SiClI* dissociation to SiI* + Cl* on the Ti5Si3(0001) surface exposing both Si and Ti
functional: RPBE//rev-vdW-DF2
remark: not checked against measurements; the program warned about an electronic state
ΔEr (each adsorbed species calculated separately): -0.78 eV

amorphous Ga2O3, O atom (neighbours Ga at 1.90 Å (which has 4 O), Ga at 1.94 Å (4 O), Ga at 1.98 Å (5 O); 1.47 Å from the defect) at an O vacancy (charge +2; the missing O was bonded to 4 Ga; nearest metals Ga at 2.1 Å, Ga at 2.1 Å, Ga at 2.3 Å, Ga at 2.4 Å and Ga at 3.1 Å)
functional: DFT (r2SCAN)
remark: not checked against measurements; a learned potential made the glass; without the cell's charged background, about 0.2 eV higher per unit of positive charge; with the core hole its sign may differ
initial-state oxygen 1s core-electron binding energy minus its mean value in the film without defects: 0.83 eV
initial-state oxygen 1s core-electron binding energy minus that of the same atom without the defect: 1.14 eV

clean Ir(111), C atom (in C8H20N2Si; bonded to 3 H and C; one of 4 alike) of reacted SiH2(NEt2)2 (split into C8H20N2Si (on Ir) and 2 × H (on Ir)), at a coverage of 0.63/nm²
functional: RPBE ΔSCF on r²SCAN+rVV10 geometries
remark: not checked against measurements; other products may be lower; a charge-transfer final state, so the main line may lie higher
core-level C 1s binding-energy shift (relative to C bonded to 3 H and C in gaseous SiH2(NEt2)2, after adding the adsorbate-free surface's work function): 0.07 eV

gas-phase dissociative ionization e⁻ + Zr(NMe2)(OH)2 → Zr(OH)2 + NMe2⁺ (rearranged) + 2 e⁻
functional: r²SCAN-D4//ωB97X-D3(BJ)
remark: not checked against measurements; a ground state's spin is unsure
thermochemical reaction threshold ΔE(0 K): 9.86 eV